Simulation summary

formula & space group & functional & remark & formation energy [eV/atom] \\
\hline
ScMnGe & No. 62 & HSE & not the ground state & -0.7 \\
Sn3Ge5Se8 & No. 1 & r²SCAN & doubtful: it includes the strain energy of another functional's geometry & -0.3 \\
PuSe2 & No. 129 & MS-B86bl & doubtful: it includes the strain energy of another functional's geometry & -1.3 \\
Ba4BiO6 & No. 167 & MS-PBEl & doubtful: it includes the strain energy of another functional's geometry & -2.2 \\
Sc3Co4Si4 & Immm & r²SCAN & - & -0.7 \\
TiNb2AlC2 & No. 194 & LDA & - & -0.7 \\
Mn2FeAs & No. 216 & PET-OMat-S (machine-learned potential) & - & -0.1 \\
Sn7Si2C3 & No. 156 & WC & doubtful: it includes the strain energy of another functional's geometry & 0.5 \\
ZrMo3S2Te6 & No. 156 & LDA & doubtful: it includes the strain energy of another functional's geometry & -0.5 \\
MgYCu2 & No. 225 & GGA-PBEsol & - & -0.2 \\
CdY2GaO & P4/mmm & HSE & doubtful: it includes the strain energy of another functional's geometry & -1.2 \\
AuGaSe2 & No. 72 & r²SCAN+D3(BJ) & - & -0.3 \\
Mo2VReTe8 & No. 44 & LDA & doubtful: it includes the strain energy of another functional's geometry & -0.2 \\
Mo3Cu & Pm-3n & PET-OMat-S (machine-learned potential) & - & 0.2 \\
RhIn2 & No. 140 & GGA-PBEsol & - & -0.4 \\
Be8HfTa3 & No. 69 & HSE & - & -0.2 \\